indium zinc oxide (amorphous, 5 In per 1 Zn), O atom (bonded to 2 In and 1 Zn; 2.90 Å from the defect) at interstitial H (charge -1; as a hydroxyl; nearest metals Zn at 2.5 Å, Zn at 2.6 Å, In at 2.7 Å, In at 2.7 Å and In at 2.8 Å) / HSE06 on r²SCAN geometries (remark: such values missed their lab check; a learned potential made the glass; it may ionize in a larger cell; metals trap two of the electrons, and in HSE06 such forms are almost never as stable as charge +1) / quadrupole coupling C_Q of ¹⁷O: 4.75 MHz
indium gallium oxide (amorphous, 2 In per 1 Ga), O atom (bonded to 3 In and 1 Ga; 3.67 Å from the defect) at an O vacancy (charge 0; the missing O was bonded to 1 In and 2 Ga; nearest metals In at 1.8 Å, Ga at 1.8 Å, Ga at 2.7 Å, Ga at 3.0 Å and In at 3.6 Å) / HSE06 on r²SCAN geometries (remark: such values missed their lab check; a learned potential made the glass; the structure isn't a minimum in HSE06; it may ionize in a larger cell) / quadrupole coupling C_Q of ¹⁷O: -2.62 MHz
amorphous In-Ga-Zn-O (In:Ga:Zn = 5:1:3), O atom (neighbours Zn at 1.92 Å (which has 5 O), In at 2.12 Å (5 O), Zn at 2.13 Å (4 O), In at 2.17 Å (6 O); 2.51 Å from the defect) at interstitial H (charge -1; as H on metal; nearest metals Zn at 1.7 Å, In at 1.9 Å, In at 2.7 Å, In at 3.3 Å and Ga at 3.3 Å) / LAK on r²SCAN geometries (remark: such values missed their lab check; a learned potential made the glass; usually not the lowest form at this charge) / quadrupole coupling C_Q of ¹⁷O: 2.40 MHz / field-gradient asymmetry η: 0.32
amorphous In-Ga-Zn-O (In:Ga:Zn = 1:2:1), O atom (bonded to 2 Ga; 3.14 Å from the defect) at an O vacancy (charge 0; the missing O was bonded to 1 In and 2 Zn; nearest metals Zn at 1.6 Å, In at 1.6 Å, Zn at 1.9 Å, Ga at 3.4 Å and Ga at 3.6 Å) / HSE06 on r²SCAN geometries (remark: such values missed their lab check; a learned potential made the glass) / quadrupole coupling C_Q of ¹⁷O: 4.28 MHz
gallium zinc oxide (amorphous, 1 Ga per 2 Zn), O atom (bonded to 1 Ga and 2 Zn; to 1 Ga and 3 Zn without the defect; 1.42 Å from the defect) at interstitial H (charge -1; as a hydroxyl; nearest metals Zn at 2.2 Å, Zn at 2.4 Å, Zn at 2.4 Å, Zn at 2.5 Å and Zn at 2.6 Å) / HSE06 on r²SCAN geometries (remark: such values missed their lab check; a learned potential made the glass; metals trap two of the electrons, and in HSE06 such forms are almost never as stable as charge +1; includes a lasting rearrangement of the glass; the sign means little, as η is near 1) / quadrupole coupling C_Q of ¹⁷O: -3.94 MHz
indium gallium oxide (amorphous, 1 In per 1 Ga), O atom (bonded to 3 In and 1 Ga at 1.85 to 2.42 Å), defect-free, melt-quenched sample 5 / LAK on r²SCAN geometries (remark: such values missed their lab check; a learned potential made the glass) / quadrupole coupling C_Q of ¹⁷O: -2.05 MHz
amorphous In-Ga-Zn-O (In:Ga:Zn = 2:3:1), O atom (bonded to 1 In and 2 Ga; 3.53 Å from the defect) at interstitial H (charge +1; as a hydroxyl; nearest metals Ga at 2.4 Å, Ga at 2.7 Å, Ga at 2.7 Å, Ga at 3.4 Å and In at 3.5 Å) / HSE06 on r²SCAN geometries (remark: such values missed their lab check; a learned potential made the glass) / quadrupole coupling C_Q of ¹⁷O: 5.36 MHz
amorphous In-Ga-Zn oxide (In:Ga:Zn = 10:1:1), O atom (bonded to 3 In and 1 Ga at 1.86 to 2.28 Å), defect-free, quenched sample 7 / LAK on r²SCAN geometries (remark: such values missed their lab check; a learned potential made the glass) / quadrupole coupling C_Q of ¹⁷O: -2.14 MHz
indium zinc oxide (amorphous, 1 In per 2 Zn), O atom (neighbours Zn at 2.00 Å (which has 4 O), Zn at 2.01 Å (4 O), Zn at 2.06 Å (4 O), In at 2.06 Å (4 O); 2.26 Å from the defect) at an O vacancy (charge +2; the missing O was bonded to 2 In and 2 Zn; nearest metals Zn at 2.2 Å, In at 2.5 Å, In at 2.6 Å, Zn at 2.7 Å and Zn at 3.1 Å) / DFT-r2SCAN (remark: such values missed their lab check; a learned potential made the glass; the sign means little, as η is near 1) / quadrupole coupling C_Q of ¹⁷O: -1.65 MHz / field-gradient asymmetry η: 0.86
gallium zinc oxide (amorphous, 1 Ga per 1 Zn), O atom (bonded to 1 Ga and 2 Zn; 3.13 Å from the defect) at interstitial H (charge -1; as H on metal; nearest metals Ga at 1.6 Å, Zn at 2.2 Å, Ga at 2.5 Å, Zn at 2.9 Å and Zn at 3.0 Å) / LAK on r²SCAN geometries (remark: such values missed their lab check; a learned potential made the glass; usually not the lowest form at this charge) / quadrupole coupling C_Q of ¹⁷O: 4.38 MHz
indium zinc oxide (amorphous, 1 In per 3 Zn), O atom (bonded to 1 In and 3 Zn at 1.96 to 2.14 Å), defect-free, melt-quenched sample 7 / LAK on r²SCAN geometries (remark: such values missed their lab check; a learned potential made the glass) / quadrupole coupling C_Q of ¹⁷O: 1.58 MHz
amorphous In-Ga-Zn-O (In:Ga:Zn = 1:4:1), O atom (bonded to 3 Ga; 2.85 Å from the defect) at interstitial H (charge -1; as H on metal; nearest metals Ga at 1.6 Å, Ga at 2.1 Å, In at 3.1 Å, Ga at 3.3 Å and Ga at 3.4 Å) / DFT-r2SCAN (remark: such values missed their lab check; a learned potential made the glass; usually not the lowest form at this charge; includes a lasting rearrangement of the glass) / quadrupole coupling C_Q of ¹⁷O: 5.34 MHz / field-gradient asymmetry η: 0.36
amorphous In-Ga-Zn-O (In:Ga:Zn = 4:1:1), O atom (bonded to 4 In; 3.29 Å from the defect) at interstitial H (charge -1; as a hydroxyl; nearest metals In at 2.6 Å, In at 2.7 Å, In at 2.7 Å, In at 3.0 Å and In at 3.1 Å) / DFT-r2SCAN (remark: such values missed their lab check; a learned potential made the glass; it may ionize in a larger cell; metals trap two of the electrons, and in HSE06 such forms are almost never as stable as charge +1; the sign means little, as η is near 1) / quadrupole coupling C_Q of ¹⁷O: 2.39 MHz / field-gradient asymmetry η: 0.94
amorphous In-Ga oxide (In:Ga = 1:5), O atom (bonded to 3 Ga; 3.07 Å from the defect) at an O vacancy with two H 4.0 and 5.8 Å away (charge +2; as one H on metal and a hydroxyl; the missing O was bonded to 3 Ga; the metals nearest to the vacant site are Ga at 2.1 Å, Ga at 2.2 Å, Ga at 2.6 Å, Ga at 2.8 Å and Ga at 3.0 Å) / HSE06 on r²SCAN geometries (remark: such values missed their lab check; a learned potential made the glass; includes a lasting rearrangement of the glass) / quadrupole coupling C_Q of ¹⁷O: 6.49 MHz
amorphous In-Ga-Zn-O (In:Ga:Zn = 3:1:1), O atom (bonded to 3 In at 2.06 to 2.13 Å), defect-free, melt-quenched sample 5 / r²SCAN with semicore states (remark: such values missed their lab check; a learned potential made the glass) / quadrupole coupling C_Q of ¹⁷O: 2.65 MHz
glassy In2O3, O atom (bonded to 4 In; 3.89 Å from the defect) at an O vacancy holding one H (charge +1; as H on metal; the missing O was bonded to 4 In; nearest metals In at 1.9 Å, In at 2.2 Å, In at 2.2 Å, In at 2.7 Å and In at 3.4 Å) / LAK on r²SCAN geometries (remark: such values missed their lab check; a learned potential made the glass) / quadrupole coupling C_Q of ¹⁷O: -2.52 MHz
amorphous In-Ga-Zn-O (In:Ga:Zn = 1:3:2), O atom (bonded to 1 In, 1 Ga and 2 Zn; 3.71 Å from the defect) at an O vacancy holding two H (charge +2; as one H on metal and a hydroxyl; the missing O was bonded to 1 Ga and 3 Zn; nearest metals Zn at 1.8 Å, Zn at 1.9 Å, Ga at 2.2 Å, Zn at 2.9 Å and Ga at 3.3 Å) / DFT-r2SCAN (remark: such values missed their lab check; a learned potential made the glass) / quadrupole coupling C_Q of ¹⁷O: 2.36 MHz / field-gradient asymmetry η: 0.77
indium gallium oxide (amorphous, 1 In per 2 Ga), O atom (bonded to 2 In and 2 Ga; 2.63 Å from the defect) at an O vacancy holding two H (charge +2; as one H on metal and a hydroxyl; the missing O was bonded to 3 Ga; nearest metals Ga at 1.8 Å, Ga at 2.3 Å, Ga at 2.7 Å, Ga at 3.0 Å and Ga at 3.0 Å) / HSE06 on r²SCAN geometries (remark: such values missed their lab check; a learned potential made the glass) / quadrupole coupling C_Q of ¹⁷O: -1.06 MHz
amorphous In-Ga oxide (In:Ga = 3:1), O atom (bonded to 3 In and 1 Ga; 3.27 Å from the defect) at an O vacancy holding one H (charge -1; as H on metal; the missing O was bonded to 4 In; nearest metals In at 1.7 Å, In at 2.3 Å, In at 2.4 Å, In at 2.7 Å and In at 3.2 Å) / LAK on r²SCAN geometries (remark: such values missed their lab check; a learned potential made the glass; it may ionize in a larger cell; metals trap two of the electrons, and in HSE06 such forms are almost never as stable as charge +1) / quadrupole coupling C_Q of ¹⁷O: -3.24 MHz
gallium zinc oxide (amorphous, 1 Ga per 5 Zn), O atom (bonded to 3 Zn; 2.82 Å from the defect) at an O vacancy holding one H (charge +1; as H on metal; the missing O was bonded to 1 Ga and 3 Zn; nearest metals Ga at 1.8 Å, Zn at 2.0 Å, Zn at 2.5 Å, Zn at 2.7 Å and Ga at 3.2 Å) / DFT-r2SCAN (remark: such values missed their lab check; a learned potential made the glass) / quadrupole coupling C_Q of ¹⁷O: 3.66 MHz / field-gradient asymmetry η: 0.30
amorphous In-Ga-Zn-O (In:Ga:Zn = 1:3:6), O atom (bonded to 1 Ga and 3 Zn; 3.34 Å from the defect) at an O vacancy (charge +2; the missing O was bonded to 1 Ga and 3 Zn; nearest metals Zn at 2.0 Å, Zn at 2.5 Å, Zn at 2.8 Å, Zn at 2.8 Å and Ga at 3.0 Å) / DFT-r2SCAN (remark: such values missed their lab check; a learned potential made the glass; includes a lasting rearrangement of the glass; the sign means little, as η is near 1) / quadrupole coupling C_Q of ¹⁷O: 2.17 MHz / field-gradient asymmetry η: 0.98
glassy InGaZnO4, O atom (bonded to 2 In and 2 Ga; 2.93 Å from the defect) at interstitial H (charge -1; as a hydroxyl; nearest metals Ga at 2.6 Å, Ga at 2.7 Å, In at 2.9 Å, Ga at 3.0 Å and Ga at 3.4 Å) / DFT-r2SCAN (remark: such values missed their lab check; a learned potential made the glass; metals trap two of the electrons, and in HSE06 such forms are almost never as stable as charge +1; includes a lasting rearrangement of the glass) / quadrupole coupling C_Q of ¹⁷O: -2.00 MHz / field-gradient asymmetry η: 0.44
amorphous In-Ga-Zn-O (In:Ga:Zn = 2:1:1), O atom (bonded to 4 In; 4.00 Å from the defect) at an O vacancy holding one H (charge +1; as H on metal; the missing O was bonded to 1 In, 2 Ga and 1 Zn; nearest metals Ga at 1.8 Å, Zn at 1.8 Å, In at 2.2 Å, Ga at 2.9 Å and In at 3.7 Å) / HSE06 on r²SCAN geometries (remark: such values missed their lab check; a learned potential made the glass) / quadrupole coupling C_Q of ¹⁷O: -2.26 MHz
glassy Ga2O3, O atom (bonded to 3 Ga; 2.48 Å from the defect) at an O vacancy holding one H (charge -1; as H on metal; the missing O was bonded to 3 Ga; nearest metals Ga at 1.9 Å, Ga at 2.0 Å, Ga at 2.2 Å, Ga at 3.0 Å and Ga at 3.2 Å) / DFT-r2SCAN (remark: such values missed their lab check; a learned potential made the glass; metals trap two of the electrons) / quadrupole coupling C_Q of ¹⁷O: 4.96 MHz / field-gradient asymmetry η: 0.83
indium zinc oxide (amorphous, 2 In per 1 Zn), O atom (bonded to 1 In and 2 Zn; to 2 In and 2 Zn without the defect; 2.26 Å from the defect) at interstitial H (charge -1; as a hydroxyl; nearest metals Zn at 2.3 Å, In at 2.5 Å, In at 2.7 Å, In at 2.8 Å and In at 2.9 Å) / DFT-r2SCAN (remark: such values missed their lab check; a learned potential made the glass; it may ionize in a larger cell; metals trap two of the electrons, and in HSE06 such forms are almost never as stable as charge +1) / quadrupole coupling C_Q of ¹⁷O: 4.37 MHz / field-gradient asymmetry η: 0.36
amorphous In-Ga-Zn oxide (In:Ga:Zn = 1:1:2), O atom (bonded to 1 In and 2 Zn; 3.21 Å from the defect) at interstitial H (charge +1; as a hydroxyl; nearest metals Ga at 2.5 Å, Zn at 2.6 Å, Ga at 2.7 Å, In at 2.7 Å and In at 2.8 Å) / DFT-r2SCAN (remark: such values missed their lab check; a learned potential made the glass; includes a lasting rearrangement of the glass) / quadrupole coupling C_Q of ¹⁷O: 1.11 MHz / field-gradient asymmetry η: 0.67
amorphous In-Ga-Zn-O (In:Ga:Zn = 3:2:1), O atom (neighbours Ga at 1.83 Å (which has 4 O), Zn at 2.07 Å (5 O), In at 2.20 Å (6 O), Ga at 2.32 Å (5 O); 2.97 Å from the defect) at interstitial H (charge -1; as H on metal; nearest metals Ga at 1.6 Å, Ga at 2.9 Å, In at 3.0 Å, Zn at 3.5 Å and Ga at 3.5 Å) / HSE06 on r²SCAN geometries (remark: such values missed their lab check; a learned potential made the glass; usually not the lowest form at this charge) / quadrupole coupling C_Q of ¹⁷O: -2.70 MHz / field-gradient asymmetry η: 0.09
amorphous In-Ga-Zn-O (In:Ga:Zn = 5:1:6), O atom (bonded to 1 In, 1 Ga and 2 Zn; 2.90 Å from the defect) at interstitial H (charge -1; as a hydroxyl; nearest metals Zn at 2.4 Å, Zn at 2.4 Å, Zn at 2.4 Å, Ga at 2.6 Å and In at 2.7 Å) / DFT-r2SCAN (remark: such values missed their lab check; a learned potential made the glass; it may ionize in a larger cell; metals trap two of the electrons, and in HSE06 such forms are almost never as stable as charge +1; includes a lasting rearrangement of the glass) / quadrupole coupling C_Q of ¹⁷O: 2.64 MHz / field-gradient asymmetry η: 0.40
gallium zinc oxide (amorphous, 5 Ga per 1 Zn), O atom (bonded to 1 Ga and 2 Zn; 3.11 Å from the defect) at an O vacancy (charge 0; the missing O was bonded to 3 Ga; nearest metals Ga at 1.5 Å, Ga at 1.7 Å, Ga at 2.9 Å, Ga at 3.0 Å and Zn at 3.5 Å) / HSE06 on r²SCAN geometries (remark: such values missed their lab check; a learned potential made the glass; the sign means little, as η is near 1) / quadrupole coupling C_Q of ¹⁷O: -5.63 MHz
gallium zinc oxide (amorphous, 2 Ga per 1 Zn), O atom (bonded to 2 Ga and 1 Zn at 1.83 to 1.98 Å), defect-free, melt-quenched sample 6 / LAK on r²SCAN geometries (remark: such values missed their lab check; a learned potential made the glass) / quadrupole coupling C_Q of ¹⁷O: 6.08 MHz
amorphous In-Ga-Zn-O (In:Ga:Zn = 2:1:3), O atom (of a hydroxyl; neighbours Zn at 2.01 Å (which has 4 O), In at 2.24 Å (4 O); H at 0.977 Å; 0.98 Å from the defect) at interstitial H (charge -1; as a hydroxyl; nearest metals Zn at 2.5 Å, In at 2.7 Å, Zn at 2.7 Å, Zn at 2.8 Å and In at 3.1 Å) / LAK on r²SCAN geometries (remark: such values missed their lab check; a learned potential made the glass; metals trap two of the electrons, and in HSE06 such forms are almost never as stable as charge +1; includes a lasting rearrangement of the glass) / quadrupole coupling C_Q of ¹⁷O: -5.93 MHz / field-gradient asymmetry η: 0.04
amorphous In-Ga-Zn oxide (In:Ga:Zn = 3:1:2), O atom (bonded to 1 In and 3 Zn; to 1 In and 4 Zn without the defect; 2.74 Å from the defect) at an O vacancy with one H 2.8 Å away (charge -1; as H on metal; the missing O was bonded to 2 In, 1 Ga and 1 Zn; the metals nearest to the vacant site are In at 1.5 Å, In at 2.1 Å, Zn at 2.2 Å, Ga at 2.2 Å and Ga at 3.4 Å) / LAK on r²SCAN geometries (remark: such values missed their lab check; a learned potential made the glass; metals trap two of the electrons, and in HSE06 such forms are almost never as stable as charge +1) / quadrupole coupling C_Q of ¹⁷O: -1.85 MHz